Calculated properties

Crystal & Symmetry & Method & Heat of formation [eV per atom] \\
\hline
tetragonal CsLiZnS$_2$ & I$\bar{4}$m2, tetragonal & r2SCAN & -1.3 \\